First-principles data

We ran GAM on antiperovskite Co$_4$N and found that its atomic volume is 10.5 A^3/atom.
When Ta$_4$Ir$_5$P$_5$ in I$\bar{4}$ is calculated with DFT-HSE06, the atomic volume is 17.7 A^3/atom.